Simulation summary

## InSb, uniaxially strained by +1.2% along [001]
PET-OMat-S (machine-learned potential) results
energy difference ΔE with respect to the unstrained lattice: 0.479 meV atom⁻¹
σ (uniaxial, tension positive): 0.323 GPa